Within r2SCAN+rVV10, Rb2YHfO3N in Cmce is found to have a net magnetization of 0.00 μB/atom. Within r²SCAN, the (001) surface of CsPt2Sn in Pmmn is found to have a surface formation energy of 0.18 J m⁻². Within r2SCAN+rVV10, CaAl4SnSi4O16 in P-3, trigonal is found to have a volume of 13.1 Å³/atom. the KTi6O4N4 (001) surface in P21/m, monoclinic (slab: large) was studied in RPBE, where its *CO adsorption energy ΔE from RPBE equals -0.27 eV. Within HSEsol, Cs12Ag6Bi5AuCl36 in P-1 is found to have an E_form of -1.41 eV per atom. Within r²SCAN, OsAs2Se in P21/c, monoclinic (elements: metals) is found to have a formation energy of the most stable exchange antisite pair of 5.27 eV. Ge2S3 in P-31m, trigonal was studied in HSE06, where its net magnetization equals 0.00 μB/atom. lambda-Ta2O5 was studied in r²SCAN, where its B_0 equals 202 GPa. Within r2SCAN+rVV10, La2BeO4 in P-6m2, hexagonal is found to have a net magnetization of 0.00 μB/atom. Within r²SCAN, AuSb2 in Pa-3 is found to have a B_0 of 81 GPa. Within r²SCAN, In2Hf4N3 in R-3m is found to have a modulus of elasticity in shear of 89.6 GPa and a tensile modulus of 226 GPa. Within r2SCAN+rVV10, CaBe4SnO7 in P63mc, hexagonal is found to have a modulus of elasticity in shear of 114 GPa and a tensile modulus of 288 GPa.